orthorhombic Pd4AlSi (Pmc2_1, no. 26), slab: large; r2SCAN (remark: −1.16 eV on another face); S adsorption energy (r2SCAN): -1.688 eV
Ti3Ge2 (P4/mbm), (221) surface; PBEsol; surface energy σ: 2.0 J/m²
LiGaSnSe4 (I-4), (100) surface; r2SCAN+rVV10; IP: 6.0 eV
beta-BaCu2S2; a search for surface states (r2SCAN+rVV10) (remark: may differ on a face or cut of like energy); calculated in-gap extent of unoccupied surface states below the bulk CBM: 0.00 eV; calculated energy by which filled surface states extend into the bandgap: 0.39 eV; calculated total extent of surface states into the band gap: 0.39 eV
cubic Sc2Co21B6 (Fm-3m, no. 225); r2SCAN; lowest antisite pair formation energy: 0.14 eV
orthorhombic CuAu(1110) surface (Imma, no. 74); r2SCAN; r2SCAN-calculated energy of nondissociative adsorption of H2O: -0.40 eV
HgZnS2 (I-42d); r2SCAN; theoretical density: 6.09 g/cm3; decomposition energy (negative if stable): 22 meV/atom; E_coh per atom: 2.55 eV per atom
ScInTe3 (Cmc21); rev-vdW-DF2; vacuum potential step across an isolated monolayer: 0.00 eV
InSbO3 (Pna21); r2SCAN; V/N: 14 A^3/atom
Cs2AgSbCl6 double perovskite (Fm-3m, no. 225); r2SCAN+rVV10; modulus of rigidity (G): 12 GPa; tensile modulus: 33 GPa
tetragonal Ba2Cu2CoO2S2 (I4/mmm, no. 139); r2SCAN; calculated E_gap: 0.9 eV
monoclinic ScSe2 (C2/m, no. 12), zinc at an interstitial site; the study of a defect (r2SCAN, against HSE06's band edges); formation energy of the defect with the Fermi level at mid-gap, under growth conditions that favour it: 1.46 eV; interstitial formation energy at mid-gap (elemental reference): -0.24 eV
monoclinic Ce2Mo2C3 (C2/m, no. 12); r2SCAN; modulus of rigidity (G): 87 GPa; tensile modulus: 217 GPa
monoclinic Ag2CdSnSe3S (Cm, no. 8), chlorine at an interstitial site; the study of a defect (r2SCAN+rVV10, against HSE06's band edges); formation energy of the defect with the Fermi level at mid-gap, under growth conditions that favour it: 1.91 eV; interstitial formation energy at mid-gap (elemental reference): 0.47 eV
trigonal TiTeS (P-3m1, no. 164); r2SCAN+rVV10; magnetic moment per atom: 0.0 μ_B/atom
monoclinic CaDy2Te4(111) surface (P2/m, no. 10); r2SCAN (remark: 4f levels left out); E_vac − E_CBM (semilocal DFT): 4.07 eV; VBM depth below vacuum (semi-local functional): 4.99 eV
CaAl2O4 (P21/m); r2SCAN; elongation of the Wulff shape: 1.23; particle flatness (Wulff model): 1.006; proportion of the equilibrium particle surface occupied by the dominant facet type: 25 %; ⟨γ⟩_Wulff: 1.26 J/m²; E_f of a 5 nm nanoparticle: -3.215 eV per atom; sphericity (Wulff construction): 0.87
monoclinic Au2InGa (P2_1/m, no. 11); r2SCAN+rVV10; theoretical density: 12.56 g/cm3; decomposition energy (negative if stable): 14 meV/atom; E_coh per atom: 3.55 eV per atom; electronic DOS g(EF): 0.27 per eV per atom
tetragonal SrPd2Zn2(110) surface (I4/mmm, no. 139); r2SCAN; surface energy σ: 1.0 J/m²
cubic Fe6Sn23(111) surface (Fm-3m, no. 225); RPBE; adsorption energy of COOH calculated with the RPBE functional: -0.11 eV
rhombohedral ErLu2Fe9(01-12) surface (R-3m, no. 166); r2SCAN; WF: 3.6 eV
monoclinic SrNb2O6, magnesium at an interstitial site; the study of a defect in HSE06 (with r2SCAN's lattice and size correction); min(ET − EV, EC − ET) for the deepest defect level in HSE06: 0.42 eV
monoclinic Fe2Te4O11 (P2_1/c, no. 14), neutral vacancy on the tellurium sublattice; r2SCAN+U; M_tot(with vacancy) − M_tot(pristine): 2 μ_B
tetragonal PdBe8Sn3Si4As16 (I-4, no. 82); r2SCAN; magnetic moment per atom: 0.0 μ_B/atom
MnAsS3 (C2/m); r2SCAN+rVV10; formation energy: -0.5 eV per atom
monoclinic MnV2O6; r2SCAN+rVV10; bulk elastic modulus: 105 GPa
hexagonal AgRhO2(0001) surface (P6_3/mmc, no. 194); r2SCAN+U+rVV10; WF: 4.9 eV
rhombohedral Mg2RhCu3(01-12) surface (R-3m, no. 166); r2SCAN+rVV10; surface energy σ: 1.7 J/m²
monoclinic Y2Zr2N3 (C2/m, no. 12); r2SCAN; V/N: 15 A^3/atom
rhombohedral Cd4ZnO5 (R3m, no. 160); r2SCAN; theoretical density: 6.44 g/cm3; decomposition energy (negative if stable): 110 meV/atom; E_coh per atom: 3.22 eV per atom
Nb5Si3 (P63/mcm), dilute Ni solute; r2SCAN; solution energy of Ni: 0.13 eV; Ni dissolution enthalpy under solute-saturated conditions: 0.76 eV; misfit volume of Ni: -1.1 Å3
monoclinic LaCO (C2/m, no. 12); r2SCAN; theoretical density: 5.34 g/cm3; decomposition energy (negative if stable): 34 meV/atom; E_coh per atom: 6.92 eV per atom